Calculated properties

1. NaNi<sub>2</sub>Ge<sub>2</sub> in I-42m: r2SCAN density 5.33 g/cm3, energy above the convex hull of competing phases 93 meV atom⁻¹, cohesive energy 3.79 eV per atom, total DOS at the Fermi energy 0.36 per eV per atom